Calculated properties

PET-OMat-S (machine-learned potential) run on Sc2Co3Ir3B4 (space group P6/mmm), (1+1) SL finished: compression modulus = 231 GPa
GLLB-SC run on PNBr2 (space group Cmc21) finished: electron band mass = 1.71 m₀
PBEsol run on CaMgSn2O6 (space group Amm2), 1 + 1 superlattice (remark: doubtful) finished: directional harmonic mean hole mass ⟨1/m_h*⟩⁻¹ = 2.514 m₀
PBEsol run on Co4PtNi (space group P6/mmm) (remark: doubtful) finished: E_MAE (easy axis > 0) = -0.352 meV per atom, E_MCA/V (easy axis positive) = -4.966 MJ/m³